DFT results

We ran HSE on Ca_Pt in fluorite-type PtSn₂ [Fm3̄m] (1 in 8) and found that its average DOS within approximately ±0.4 eV of the Fermi level is 0.323 states/eV per atom.
When Mo substituting for Rh in TiRh3 [Pm-3m] (1 in 24) is calculated with PET-MAD-S 1.6 (machine-learned potential), the ΔE_sub is 0.9 eV.